First-principles data

According to DFT-r2SCAN, CrNiRhIr [Pmm2] has a volume-specific absorption cross-section σ_abs/V of a small sphere in H₂O (400–700 nm) of 9.0 μm²/μm³ and a volume-specific absorption cross-section σ_abs/V of a small sphere in H₂O (700–1350 nm) of 3.0 μm²/μm³.
According to DFT-r2SCAN, Rh2ScSi [Cmcm] has a volume-specific absorption cross-section σ_abs/V of a small sphere in H₂O (400–700 nm) of 14 μm²/μm³ and a volume-specific absorption cross-section σ_abs/V of a small sphere in H₂O (700–1350 nm) of 6.9 μm²/μm³.
At the DFT-r2SCAN level, AuAgTeS3 [P21/m] shows a volume-specific absorption cross-section σ_abs/V of a small sphere in H₂O (400–700 nm) of 9.4 μm²/μm³ and a volume-specific absorption cross-section σ_abs/V of a small sphere in H₂O (700–1350 nm) of 2.5 μm²/μm³.
According to DFT-r2SCAN, Ga2In5Ca4 [P2/m] has a volume-specific absorption cross-section σ_abs/V of a small sphere in H₂O (400–700 nm) of 22 μm²/μm³ and a volume-specific absorption cross-section σ_abs/V of a small sphere in H₂O (700–1350 nm) of 3.7 μm²/μm³.
According to r2SCAN+rVV10, BiLaSe [I4/mmm] has a volume-specific absorption cross-section σ_abs/V of a small sphere in H₂O (400–700 nm) of 21 μm²/μm³ and a volume-specific absorption cross-section σ_abs/V of a small sphere in H₂O (700–1350 nm) of 8.0 μm²/μm³.
According to r2SCAN+rVV10, Au4BaAs2 [C2/m] has a volume-specific absorption cross-section σ_abs/V of a small sphere in H₂O (400–700 nm) of 16 μm²/μm³ and a volume-specific absorption cross-section σ_abs/V of a small sphere in H₂O (700–1350 nm) of 5.5 μm²/μm³.
According to DFT-r2SCAN, RhCo2ScB [P4/mmm] has a volume-specific absorption cross-section σ_abs/V of a small sphere in H₂O (400–700 nm) of 12 μm²/μm³ and a volume-specific absorption cross-section σ_abs/V of a small sphere in H₂O (700–1350 nm) of 3.3 μm²/μm³.
At the DFT-r2SCAN level, SnZnPt6Ba2 [C2/m] shows a volume-specific absorption cross-section σ_abs/V of a small sphere in H₂O (400–700 nm) of 15 μm²/μm³ and a volume-specific absorption cross-section σ_abs/V of a small sphere in H₂O (700–1350 nm) of 5.2 μm²/μm³.
At the DFT-r2SCAN level, NbTi2Ge6 [C222] shows a volume-specific absorption cross-section σ_abs/V of a small sphere in H₂O (400–700 nm) of 9.5 μm²/μm³ and a volume-specific absorption cross-section σ_abs/V of a small sphere in H₂O (700–1350 nm) of 4.0 μm²/μm³.
According to DFT-r2SCAN, RhMo4Zr9 [P63/mmc] has a volume-specific absorption cross-section σ_abs/V of a small sphere in H₂O (400–700 nm) of 12 μm²/μm³ and a volume-specific absorption cross-section σ_abs/V of a small sphere in H₂O (700–1350 nm) of 3.6 μm²/μm³.
At the DFT-r2SCAN level, CoTaSi [P21/m] shows a volume-specific absorption cross-section σ_abs/V of a small sphere in H₂O (400–700 nm) of 12 μm²/μm³ and a volume-specific absorption cross-section σ_abs/V of a small sphere in H₂O (700–1350 nm) of 3.2 μm²/μm³.
According to DFT-r2SCAN, InPt2Hf2 [P4/mbm] has a volume-specific absorption cross-section σ_abs/V of a small sphere in H₂O (400–700 nm) of 15 μm²/μm³ and a volume-specific absorption cross-section σ_abs/V of a small sphere in H₂O (700–1350 nm) of 4.0 μm²/μm³.
According to r2SCAN+rVV10, Bi3Te2Se [P-3m1] has a volume-specific absorption cross-section σ_abs/V of a small sphere in H₂O (400–700 nm) of 6.1 μm²/μm³ and a volume-specific absorption cross-section σ_abs/V of a small sphere in H₂O (700–1350 nm) of 1.8 μm²/μm³.
According to DFT-r2SCAN, AuPdBaGe2 [P4/nmm] has a volume-specific absorption cross-section σ_abs/V of a small sphere in H₂O (400–700 nm) of 28 μm²/μm³ and a volume-specific absorption cross-section σ_abs/V of a small sphere in H₂O (700–1350 nm) of 6.0 μm²/μm³.
According to DFT-r2SCAN, Sc2HfNi [Cmcm] has a volume-specific absorption cross-section σ_abs/V of a small sphere in H₂O (400–700 nm) of 17 μm²/μm³ and a volume-specific absorption cross-section σ_abs/V of a small sphere in H₂O (700–1350 nm) of 5.6 μm²/μm³.
At the r2SCAN+rVV10 level, Bi2Sn2Ca [R-3m] shows a volume-specific absorption cross-section σ_abs/V of a small sphere in H₂O (400–700 nm) of 7.0 μm²/μm³ and a volume-specific absorption cross-section σ_abs/V of a small sphere in H₂O (700–1350 nm) of 2.4 μm²/μm³.
According to DFT-r2SCAN, In8Ni3La3 [C2/m] has a volume-specific absorption cross-section σ_abs/V of a small sphere in H₂O (400–700 nm) of 14 μm²/μm³ and a volume-specific absorption cross-section σ_abs/V of a small sphere in H₂O (700–1350 nm) of 4.8 μm²/μm³.
According to DFT-r2SCAN, CuIr3Sr2As4 [P-4m2] has a volume-specific absorption cross-section σ_abs/V of a small sphere in H₂O (400–700 nm) of 26 μm²/μm³ and a volume-specific absorption cross-section σ_abs/V of a small sphere in H₂O (700–1350 nm) of 6.7 μm²/μm³.
At the DFT-r2SCAN level, Ga4Mg2Y [C2/c] shows a volume-specific absorption cross-section σ_abs/V of a small sphere in H₂O (400–700 nm) of 11 μm²/μm³ and a volume-specific absorption cross-section σ_abs/V of a small sphere in H₂O (700–1350 nm) of 5.1 μm²/μm³.
According to DFT-r2SCAN, InPt5As [P4/mmm] has a volume-specific absorption cross-section σ_abs/V of a small sphere in H₂O (400–700 nm) of 13 μm²/μm³ and a volume-specific absorption cross-section σ_abs/V of a small sphere in H₂O (700–1350 nm) of 2.5 μm²/μm³.
According to r2SCAN+rVV10, CdAg2K3Cl9 [P-3m1] has a volume-specific absorption cross-section σ_abs/V of a small sphere in H₂O (400–700 nm) of 6.5 μm²/μm³ and a volume-specific absorption cross-section σ_abs/V of a small sphere in H₂O (700–1350 nm) of 35 μm²/μm³.
According to DFT-r2SCAN, Sn4GaCu3La2 [P-4m2] has a volume-specific absorption cross-section σ_abs/V of a small sphere in H₂O (400–700 nm) of 14 μm²/μm³ and a volume-specific absorption cross-section σ_abs/V of a small sphere in H₂O (700–1350 nm) of 4.7 μm²/μm³.
According to DFT-r2SCAN, Ga2CoMn [P4/mmm] has a volume-specific absorption cross-section σ_abs/V of a small sphere in H₂O (400–700 nm) of 12 μm²/μm³ and a volume-specific absorption cross-section σ_abs/V of a small sphere in H₂O (700–1350 nm) of 3.5 μm²/μm³.
At the r2SCAN+rVV10 level, SiSe2F5 [C2/m] shows a volume-specific absorption cross-section σ_abs/V of a small sphere in H₂O (400–700 nm) of 1.6 μm²/μm³ and a volume-specific absorption cross-section σ_abs/V of a small sphere in H₂O (700–1350 nm) of 6.9 μm²/μm³.